First-principles data

r²SCAN gives Si at the Σ11 (332)[1-10] symmetric tilt grain boundary in bcc Mo (solute coverage of one atom per 0.93 nm²) (remark: only its sign was checked against measurements) a Rice-Wang change in the work of separation per solute atom (negative if embrittling) (solute at its most stable site on either fracture surface) of -0.66 eV and a change in the work of separation per area (solute at its most stable site on either fracture surface) of -0.11 J/m².
PBEsol predicts that titanium at the Σ13 (431)[-111] symmetric tilt boundary of face-centered cubic Cu (solute coverage of one atom per 0.98 nm²) (remark: only its sign in r2SCAN was checked against measurements) has a Rice-Wang change in the work of separation per solute atom (negative if embrittling) (solute at its most stable site on either fracture surface) of 0.29 eV.
PBEsol predicts that P impurity at the Σ7 (21-30)[0001] symmetric tilt grain boundary in hexagonal close-packed Ru (solute coverage of one atom per 0.61 nm²) (remark: only its sign in r2SCAN was checked against measurements; the host has moments that may be an artifact) has a Rice-Wang change in the work of separation per solute atom (negative if embrittling) (solute at its most stable site on either fracture surface) of -1.02 eV.